Calculated properties

| formula | symmetry | system | theory | density of states within about 0.2 eV of the Fermi level [states/eV per atom] | spin polarisation near the Fermi level [%] | largest spin moment on one atom [μB] |
|---|---|---|---|---|---|---|
| MnFeCoNi5 | Pmm2 | +3.6% biaxial strain in the (001) plane | DFT-PBE | 0.750 | -26.08 | 3.099 |